Computed values

formula & symmetry & system & functional & remark & zero-phonon line for electron capture in charge state 0 [eV] & relaxation energy for electron capture in charge state 0 [eV] & average vibrational quantum for electron capture by a centre of charge 0 [meV] & S (Huang–Rhys, lower bound) for e⁻ capture at q = 0 & classical energy barrier to non-radiative electron capture by the defect in charge state 0 [eV] & luminescence peak if a centre of charge 0 captures an electron radiatively [eV] \\
\hline
orthorhombic GeS2 & Fdd2 & Ga on Ge's site, site 8a at 0 0 0 & r2SCAN+rVV10 with HSE06 band edges & further charges may be stable & 2.44 & 0.86 & 27 & 31.4 & 0.73 & 1.58 \\